Computed values

K2LiAsO4 (P212121) was studied in DFT-PBEsol, where its density equals 2.93 g cm⁻³.
Within DFT-r2SCAN, Ni₄VO₄(PO₄)F₂ (P2₁/c) is found to have a V/N of 11 A^3/atom.
Cu₃Mo₃AsS₃ (R3̄) was studied in DFT-HSE06, where its calculated E_gap equals 1.3 eV.
GeSe (Cmc2₁) (wavelength: 2000) was studied in DFT-HSE06, where its index of refraction at λ = 2000 nm (HSE06) equals 4.59 and its optical birefringence at a wavelength of 2000 nm based on the HSE06 electronic structure equals 0.882.
Cu2Zn3(AsO4)3 (C2/c) (temperature: 300) was studied in r2SCAN+U, where its four-phonon contribution to the total scattering rate of heat-carrying phonons at 300 K (BTE, r2SCAN+U) equals 11.1 % and its MFP above which phonons contribute half of κL at 300 K from the Boltzmann transport equation with r²SCAN+U equals 11.3 nm.
Within r2SCAN+U, Ni₅O₈ (P6₃mc) is found to have a magnetic moment per atom of 0.0 Bohr magnetons per atom.
Within DFT-r2SCAN, NiS (Fm3̄m) is found to have a bulk modulus B of 41 GPa. Measurements on NiS (NiAs type, P63/mmc) find a bulk modulus of 156 GPa (isothermal, powder XRD).
Within AMSET without the carriers' screening of phonons (r2SCAN's bands fitted to HSE06's, with spin-orbit coupling), MgHgSn₂P₄ (I4̄) is found to have a polar optical phonon (POP) fraction of intrinsic hole scattering at 600 K of 91 %, a best-to-worst-axis S²σ ratio at 600 K from AMSET, at the hole concentration that maximises the best-axis S²σ of 1.0, a maximum p-type power factor along the best axis at 600 K from AMSET of 35.7 μW/(cm K²), an AMSET electrical conductivity at 600 K for a hole concentration of 10¹⁹ cm⁻³ of 46 S/cm and a μp from AMSET at 600 K and 10¹⁹ holes/cm³ of 29 cm² V⁻¹ s⁻¹.
Rb2Au5In8 (P-3m1) was studied in phonons alone in PBEsol, at 300 K, with spin-orbit coupling, where its intrinsic (phonon-limited) resistivity ρe-ph at T = 300 K with spin-orbit coupling (SOC) equals 31.75 μΩ-cm and its electron λ_mfp (300 K, with SOC) equals 9.7 nm.
K₆Mg₃As₄S₁₂ (I4̄3d) was studied in DFT-HSE06, where its ΔEf equals -0.9 eV/atom.
Within r2SCAN's bands fitted to HSE06's (with spin-orbit coupling), Sr₄PtBi₂ (I4̄2d) (temperature: 900, bands: hse06, carriers: electrons, doping: 19) is found to have a HSE06+SOC band gap of the bands used of 0.63 eV.
Within r2SCAN+rVV10, the (001) surface of RbTlGa₂Te₃ (C2/m) is found to have a surface energy of 0.4 J/m2.
Within DFT-r2SCAN, Y₂InSbO₇ (Imma) is found to have a magnetic moment per atom of 0.0 Bohr magnetons per atom.
Within DFT-r2SCAN, Ni₂FeS₃ (Pmmn) is found to have a shear modulus of 19 GPa and a Young's modulus of 46 GPa.
Within phonons alone in r2SCAN, at 300 K, Mg₂Cu₃Al (R3̄m) (spin-orbit: if heavy) is found to have a resistivity due to electron-phonon scattering at 300 K of 5.75 μΩ-cm and a conduction-electron mean free path at 300 K calculated with r2SCAN plus any correction for spin-orbit interaction of 23.4 nm.
Zr₃NbBe₂B₆ (P6/mmm) (spin-orbit: if heavy) was studied in phonons alone in r2SCAN, at 300 K, where its resistivity due to electron-phonon scattering at 300 K equals 10.54 μΩ-cm and its conduction-electron mean free path at 300 K calculated with r2SCAN plus any correction for spin-orbit interaction equals 16.9 nm.